First-principles data

crystal, symmetry, case, theory, result
rhombohedral calcium arsenide, R3̄c, -, r²SCAN+rVV10, average volume of calcium atoms by Bader partitioning 16.5 Å³; average volume of arsenic atoms by Bader partitioning 52.1 Å³
monoclinic Fe₂Pd₆Ga, C2/m, -, r2SCAN, average volume of iron atoms by Bader partitioning 10.7 Å³; average volume of palladium atoms by Bader partitioning 15.9 Å³; average volume of gallium atoms by Bader partitioning 12.4 Å³
orthorhombic Ca₂InGe, Amm2, -, r2SCAN, L* 73; redness (a*) 5; b* (CIELAB color) 0.00; CIELAB chroma 5
MgCuAgGa, F-43m, -, r2SCAN, bulk modulus K 93 GPa
SrCoTeO6, C2, -, r²SCAN with spin–orbit coupling, MAE per unit volume 0.29 MJ/m³; anisotropy energy E_ani 0.22 meV per magnetic atom
hexagonal MnCoGe, P6̄2m, -, r2SCAN, E_form -0.2 eV atom⁻¹
monoclinic BiInAl₂Se₆, C2/c, -, r²SCAN+rVV10, density-of-states mass of conduction electrons 1.6 mₑ; effective DOS Nc (T = 300 K) 5.1e+19 cm⁻³; ΔE to next CB 0.48 eV; hole effective mass 0.82 mₑ; DOS effective mass m*_DOS (holes) 0.86 mₑ; effective DOS Nv (T = 300 K) 2e+19 cm⁻³
KNiPaTe3, P21/m, -, r²SCAN+rVV10, E_form -0.9 eV atom⁻¹
monoclinic C₁₆H₈Br₂O₄, C2/c, -, r²SCAN+rVV10, effective mass of holes in the b direction 2.5 mₑ; effective hole mass along the ab-plane normal 12 mₑ; hole mass along the a-axis 42 mₑ
SrPdIn, P-62m, -, r2SCAN, single-crystal elastic constant C11 77.4 GPa; single-crystal elastic constant C12 42.8 GPa; single-crystal elastic constant C13 52.6 GPa; single-crystal elastic constant C33 71.8 GPa; single-crystal elastic constant C44 32.3 GPa
orthorhombic Sr₃Rh₂Sb₃, Cmcm, -, r²SCAN+rVV10, mean atoms-in-molecules (AIM) charge on Sr 1.35 e; mean atoms-in-molecules (AIM) charge on Rh -0.97 e; mean atoms-in-molecules (AIM) charge on Sb -0.70 e
triclinic C₂₀H₂₈CoN₄O₁₂, P1̄, -, r²SCAN+rVV10, electric field gradient Vzz at Co -15.4 ×10²¹ V/m²; EFG asymmetry (Co) 0.60; absolute value of the nuclear quadrupole coupling constant of cobalt 156 MHz; highest nuclear quadrupole resonance frequency of cobalt 32.2 MHz
Ba6BiSb2P, P21/c, -, HSE06, calculated Eg 1.2 eV
tetragonal La₂Rh₄ZnGa₃, P4̄m2, -, r2SCAN, E_form -0.8 eV atom⁻¹
orthorhombic Cu₂ZnSiTe₂Se₂, Fmm2, -, r2SCAN, absolute value of the nuclear quadrupole coupling constant of zinc 6.71 MHz; highest nuclear quadrupole resonance frequency of zinc 1.84 MHz; electric field gradient Vzz at Si -0.59 ×10²¹ V/m²; EFG asymmetry (Si) 0.11; electric field gradient Vzz at Te 40.7 ×10²¹ V/m²; EFG asymmetry (Te) 0.68
monoclinic InSb₃S₆, P2₁/m, 121Sb Mössbauer resonance, r²SCAN+rVV10, average isomer shift relative to InSb -6.21 mm/s